DFT results

PBEsol run on triclinic V₃S₅ in P1̄, No. 2, W_V (site 2 of 4), 1 of 12 replaced finished: density of states within about 0.4 eV of the Fermi level = 0.573 states/eV per atom, spin polarisation near the Fermi level = 8.44 %, net spin moment of the cell = 4.167 μB, largest spin moment on one atom = 1.394 μB
r²SCAN+rVV10 run on In2Bi2Te5 in P-3m1, Sn substituting for In, 1 in 8 (remark: doubtful: it includes the strain energy of another functional's geometry) finished: substitution energy = 0.12 eV
r2SCAN run on orthorhombic IrWO₅ in Amm2, No. 38 finished: density of states within about 0.4 eV of the Fermi level = 0.247 states/eV per atom
HISS run on Ag5F6 in C2/m, (010) surface, 4.9 Å film finished: density of states within about 0.2 eV of the Fermi level = 0.506 states/eV per atom
HSE06 run on Al8Si in I4/mmm, (101) surface, 7.2 Å film finished: work function = 4.24 eV
OFR2 run on tetragonal Ti₂Ge in I4/mmm, No. 139, Sn_Ge, 1 of 10 replaced finished: density of states within about 0.4 eV of the Fermi level = 0.995 states/eV per atom
PBEsol run on Al6NAsSb4 in C2, neutral Sb vacancy (site 1 of 4), 36-atom cell, from the pure elements finished: formation energy = 1.70 eV
PBEsol run on tetragonal PtPd₂In in P4/mmm, No. 123, Au_Pd, 6.25% Au doping finished: density of states within about 0.4 eV of the Fermi level = 0.733 states/eV per atom